compound, space group, system, functional, remark, Seebeck coefficient at 300 K (doping 1e+18 per cm³) [μV/K], Seebeck coefficient at 300 K (doping 1e+19 per cm³) [μV/K], Seebeck coefficient at 300 K (doping 1e+20 per cm³) [μV/K], Seebeck coefficient at 300 K (doping 1e+21 per cm³) [μV/K]
LuNbO4, #13, holes, r2SCAN+SOC, -, 615, 418, 232, 110
CdIn4P4Se, #160, holes, HSE06+SOC, -, 446, 258, 118, 37
MgCd2S3, #36, holes, r2SCAN+SOC, -, 614, 418, 231, 87
Bi2Cu2O2TeS, #99, holes, r2SCAN+SOC, "The undoped crystal's own electrons and holes change the coefficient by 10 μV/K or more up to 10²⁰ per cm³ at 300 K, up to 10²⁰ at 600 K and up to 10²¹ at 900 K, and the second set's often at heavier doping and lower temperature too. Those values hang on the gap, and on giving electrons and holes the same relaxation time. r2SCAN usually makes a gap too narrow. HSE06 gives these bands a gap of 0.27 eV", 48, 137, 236, 75